Computed values

NaNb₃Te₄O₁₆ [P2₁/m] / r2SCAN / shortest Te–O bond length: 1.82 Å / shortest Nb–O bond length: 1.85 Å / shortest Na–O bond length: 2.48 Å